Calculated properties

Crystal; Symmetry; Case; Functional; Remark; Result
TiPt3Si3Ge; Pm, no. 6; +2% uniaxial strain along [010], other dimensions held; DFT-PBE; -; "electronic density of states near the Fermi level (within about 0.2 eV) 0.546 states/eV per atom; energy relative to the unstrained structure 3.324 meV/atom; uniaxial stress σ (positive in tension) 3.457 GPa"
Ga2TeS; P4/mmm, no. 123; at 2 GPa; DFT-PBEsol; -; "electronic density of states near the Fermi level (within about 0.2 eV) 0.307 states/eV per atom; average band velocity magnitude at EF 9.657 10⁵ m/s"
Ga4NP2As; Amm2, no. 38; at 8 GPa; revTPSS; -; electronic density of states near the Fermi level (within about 0.2 eV) 0.085 states/eV per atom
Ga4Sb3P; P-43m; -; WC; doubtful; electronic density of states near the Fermi level (within about 0.2 eV) 0.015 states/eV per atom
Ir2Pt2GeSi3; Pm, no. 6; +2% uniaxial strain along [100]; vdW-DF; -; electronic density of states near the Fermi level (within about 0.2 eV) 0.181 states/eV per atom
NiCuAl2; P4/mmm, no. 123; +3% uniaxial strain along [001], other dimensions held; DFT (r2SCAN); -; "electronic density of states near the Fermi level (within about 0.2 eV) 0.218 states/eV per atom; average band velocity magnitude at EF 9.433 10⁵ m/s; energy relative to the unstrained structure 5.986 meV/atom; uniaxial stress σ (positive in tension) 5.109 GPa"
MgAuP; P-62m; on the lattice of MgAgP; DFT-PBEsol; -; electronic density of states near the Fermi level (within about 0.2 eV) 0.162 states/eV per atom
Fe3TeO6; R3, no. 146; +1.5% uniaxial strain along [0001]; DFT (r2SCAN); -; "electronic density of states near the Fermi level (within about 0.2 eV) 0.508 states/eV per atom; spin polarization around the Fermi energy -17.25 %; largest on-site spin moment 3.902 μ_B"
Ti4In2CO; P-3m1, no. 164; -; PBEsol+U; -; electronic density of states near the Fermi level (within about 0.2 eV) 0.515 states/eV per atom
LaNi2Ge2; I4/mmm, no. 139; +0.5% uniaxial strain along [001]; DFT-PBE; -; electronic density of states near the Fermi level (within about 0.2 eV) 0.796 states/eV per atom
TiN; Fm-3m, no. 225; on the lattice of ZrN; DFT-PBE; -; "electronic density of states near the Fermi level (within about 0.2 eV) 0.603 states/eV per atom; average band velocity magnitude at EF 5.335 10⁵ m/s"
IrIn; Pm-3m, no. 221; +3% biaxial strain in the (001) plane, other dimensions held; DFT-PBE; -; "electronic density of states near the Fermi level (within about 0.2 eV) 0.605 states/eV per atom; average band velocity magnitude at EF 3.366 10⁵ m/s; energy relative to the unstrained structure 29.41 meV/atom; average in-plane normal stress (+ tensile, − compressive) 8.676 GPa"
Zn5STe4; I4/mmm; -; DFT (LDA); -; electronic density of states near the Fermi level (within about 0.2 eV) 0.302 states/eV per atom
Ga2NAs; P3m1, no. 156; -; DFT-PBE; -; electronic density of states near the Fermi level (within about 0.2 eV) 0.135 states/eV per atom
Tl; Fm-3m, no. 225; +3% shear strain between [001] and [110]; DFT-PBE; -; "electronic density of states near the Fermi level (within about 0.2 eV) 0.533 states/eV per atom; average band velocity magnitude at EF 11.66 10⁵ m/s"
AgPdGa6; P4/mmm, no. 123; -; DFT-PBE; doubtful; electronic density of states near the Fermi level (within about 0.2 eV) 0.313 states/eV per atom
ZrV2SSe5; P3m1, no. 156; -3.6% biaxial strain in the (0001) plane; PBE+D3(BJ); -; "electronic density of states near the Fermi level (within about 0.2 eV) 0.465 states/eV per atom; spin polarization around the Fermi energy -0.59 %; largest on-site spin moment 0.681 μ_B; energy relative to the unstrained structure 16.91 meV/atom; average in-plane normal stress (+ tensile, − compressive) -3.929 GPa"
FeIr2Ni; P4/mmm, no. 123; -; RPBE; not the ground state; "electronic density of states near the Fermi level (within about 0.2 eV) 1.358 states/eV per atom; average band velocity magnitude at EF 3.118 10⁵ m/s; spin polarization around the Fermi energy -9.64 %; largest on-site spin moment 2.453 μ_B"
RuCu2Al; P4/mmm, no. 123; -; DFT-PBE; -; "electronic density of states near the Fermi level (within about 0.2 eV) 0.690 states/eV per atom; average band velocity magnitude at EF 3.199 10⁵ m/s"
YLiSi; P-62m, no. 189; on the lattice of YAgSi; DFT-PBEsol; doubtful; electronic density of states near the Fermi level (within about 0.2 eV) 0.109 states/eV per atom
NiCu7; C2/m, no. 12; -; DFT-PBE; -; electronic density of states near the Fermi level (within about 0.2 eV) 0.385 states/eV per atom
Ge2Ga2Te5; P-3m1, no. 164; -; DFT (LDA); doubtful; electronic density of states near the Fermi level (within about 0.2 eV) 0.383 states/eV per atom
B2 ScCd; Pm-3m; -; DFT (LDA); -; "electronic density of states near the Fermi level (within about 0.2 eV) 1.106 states/eV per atom; average band velocity magnitude at EF 3.194 10⁵ m/s"
In4AsN3; Cm; -; DFT (LDA); -; electronic density of states near the Fermi level (within about 0.2 eV) 0.111 states/eV per atom